Co3Ni13 (space group Amm2) by r2SCAN+rVV10 → volume 10 Å³ per atom
Cl2Ni3O10Se4 (space group C2/m) by r2SCAN+U with the gap of HSE06, with independent particles → film's extinction coefficient k at 193 nm 0.85, film's refractive index n at 193 nm 2.45
kesterite Cu2ZnSnSe4 (space group I-4) by Boltzmann equation in r2SCAN → share of the lattice thermal conductivity that is tunnelling between modes at 300 K by the Boltzmann equation in r2SCAN 1.88 %, mean width of the phonons, as a share of their frequency, in r2SCAN at 300 K 2.6 %
antipovite (Cu5O10P2) by r2SCAN+U with independent particles and r2SCAN+U's gap → spread of the onset of absorption between polarisations 0.28 eV, electronic permittivity by independent particles 4.11, absorption coefficient at 589 nm 0.82 per μm, limiting solar efficiency of a film 30 nm thick 7.5 %
BeSnP2 (space group I-42d) by PBEsol, with HSE06's band energies → acoustic phonons' share of the holes' resistance, to the nearest 5% 10 %, momentum relaxation time of holes 100 fs, hole mobility along c, where the crystal is tetragonal, trigonal or hexagonal 380 cm²/(V s), hole mobility from full matrix elements, along the best axis 450 cm²/(V s), size of the Seebeck coefficient with 10¹⁸ holes per cm³, by that model 380 μV/K, holes' density-of-states mass on HSE06's bands 0.46 mₑ
CdGeLi2O4 (space group Pmn21) by r2SCAN+rVV10 → formation energy -2.0 eV per atom
As2Au2P (space group C2/m) by DFT (r2SCAN) → volume 22 Å³ per atom
CaGe2O5 (space group P-1) by DFT (r2SCAN) → formation energy -2.3 eV per atom
Al6BFe10 (space group P-31m) by DFT (r2SCAN) → volume 12 Å³ per atom
Ba3Ge6N4O9 (space group P3) by DFT (r2SCAN) → magnetic moment 0.0 μB per atom
Li2CeAs2 (space group P-3m1) by DFT (r2SCAN) → magnetic moment 0.0 μB per atom
Sc4Bi3Se (space group Cmmm) by DFT-PBEsol → volume 25 Å³ per atom
paraelectric barium aluminate by DFT (r2SCAN) → formation energy -3.3 eV per atom; vs experimental value: BaAl2O4 (P63): formation enthalpy -557.88 kcal/mol (298 K)
RbCaF3 (space group Pm-3m) by r2SCAN, averaged at 300 K, over all directions → mean hole mass 5.24 mₑ
Ni3AgN (space group Pm-3m) by DFT (r2SCAN) → largest atomic moment 0.37 μB, magnetisation 0.26 T, size of the spin polarisation at Fermi level 54 %, lead of parallel spins over the best other order 13 meV per magnetic atom
Cs6S4Sc (space group P63mc) by r2SCAN+rVV10 → theoretical band gap 0.0 eV
Sc3TiN4 (space group Cmmm) by DFT (r2SCAN) → root-mean-square Fermi velocity 7.15 10⁵ m/s, plasma frequency along a 4.65 eV, plasma frequency along b 4.63 eV, plasma frequency along c 4.77 eV
CuInSe4Sn (space group I-4) by DFT (r2SCAN) → mean linear thermal expansion at 300 K in the full quasi-harmonic approximation by r2SCAN 11.0 10⁻⁶/K, share of the positive part of the expansion at 300 K that modes with a negative Grüneisen parameter cancel, by r2SCAN 2 %
MgN2Zr (space group I41/amd) by hybrid DFT (HSE06) → lattice thermal conductivity along a at 300 K by the Boltzmann equation in HSE06 13.56 W/(m K), lattice thermal conductivity along b at 300 K by the Boltzmann equation in HSE06 13.56 W/(m K), lattice thermal conductivity along c at 300 K by the Boltzmann equation in HSE06 11.03 W/(m K), free path beyond which half of the heat is carried at 300 K by the Boltzmann equation in HSE06 107.1 nm, mean lattice thermal conductivity with one isotope of each element at 300 K by the Boltzmann equation in HSE06 12.99 W/(m K), share of the heat-carrying phonons' scattering that is by four-phonon collisions at 300 K by the Boltzmann equation in HSE06 10.0 %
theta-aluminum oxide by DFT (r2SCAN) → lattice thermal conductivity in its best direction at 600 K by the Boltzmann equation in r2SCAN 22.53 W/(m K)
PdZn3 (space group I4/mmm) by DFT (r2SCAN) → ratio of the second-greatest to the greatest of the three principal plasma energies 1, share of sunlight that a flat surface absorbs 31 %, transmittance of daylight through a film 10 nm thick 25 %, plasmonic quality −ε1/ε2 at 532 nm 0.41, reflectance at 532 nm 60 %, contrast of the reflectance between polarisations at 532 nm 3 points
ordered CdSe0.25S0.75 (space group Pmn21) by AMSET without the carriers' screening of phonons (r2SCAN's bands fitted to HSE06's, with spin-orbit coupling) → mobility of holes at 600 K by AMSET 5 cm²/(V s), peak power factor with holes at 600 K by AMSET 7.6 μW/(cm K²), Seebeck coefficient with 10¹⁹ holes per cm³ at 600 K by AMSET 446 μV/K, peak figure of merit with holes at 600 K for an assumed lattice 0.31, mobility of holes at 600 K by AMSET along the second-best axis 5 cm²/(V s), rate at which polar phonons scatter holes in the pure crystal at 600 K 247.6 per ps
CoCuGe2Hf2 (space group P3m1) by DFT (r2SCAN) (remark: only rough, in a semimetal) → ratio of the second-greatest to the greatest of the three principal plasma energies 1
ZnNi9O10 (space group P-1) by r2SCAN+U → largest atomic moment 1.67 μB, magnetisation 0.13 T, lead of parallel spins over the best other order -96 meV per magnetic atom
ScTi2N2 (space group Immm), (011) surface by DFT (r2SCAN) → surface energy 2.3 J/m²
Ga4Sb2SnTe (space group I-4) by DFT (r2SCAN) → formation energy -0.2 eV per atom
CdMg2S5Zn2 (space group I-4m2) by DD-r2SCANH with spin-orbit coupling → excess of the least direct gap over the band gap by DD-r2SCANH 0.00 eV
IrSSb (space group Pca21) by DFT (r2SCAN) → lattice thermal conductivity along a at 300 K by the Boltzmann equation in r2SCAN 21.47 W/(m K), lattice thermal conductivity along b at 300 K by the Boltzmann equation in r2SCAN 19.39 W/(m K), lattice thermal conductivity along c at 300 K by the Boltzmann equation in r2SCAN 22.55 W/(m K), free path beyond which half of the heat is carried at 300 K by the Boltzmann equation in r2SCAN 113.0 nm, mean lattice thermal conductivity with one isotope of each element at 300 K by the Boltzmann equation in r2SCAN 21.50 W/(m K), share of the heat-carrying phonons' scattering that is by four-phonon collisions at 300 K by the Boltzmann equation in r2SCAN 3.1 %
BiMnO3 (bismuth manganite) (space group Pnma), (100) face by r2SCAN+rVV10 → surface energy 0.9 J/m²
Co3RuSc4 (space group P4/mmm) by DFT (r2SCAN) → volume 16 Å³ per atom
Al5La3O12 garnet, (110) face by DFT (r2SCAN) (remark: may be polar) → surface energy 1.8 J/m²
Cu2GeS3TeZn (space group Cm), temperature: 900, carriers: electrons, doping: 19 by DFT (r2SCAN) → mobility of electrons at 900 K by AMSET along the second-best axis 56 cm²/(V s), share of polar phonons in the pure crystal's scattering of electrons at 900 K 84 %, rate at which polar phonons scatter electrons in the pure crystal at 900 K 72.2 per ps, mobility with 10¹⁹ electrons per cm³ at 900 K by AMSET 40 cm²/(V s), conductivity with 10¹⁹ electrons per cm³ at 900 K by AMSET 65 S/cm, ratio of the best axis's peak power factor with electrons at 900 K by AMSET to the worst axis's at that doping 1.8